Simulation summary

| compound | symmetry | case | method | film n at 295 nm | film extinction coefficient at 295 nm |
|---|---|---|---|---|---|
| AlO₄W | C2/m | gap: HSE06, wavelength: 295, period: 100, width: 30, height: 150 | r²SCAN+U with the gap of HSE06, with independent particles | 3.29 | 1.20 |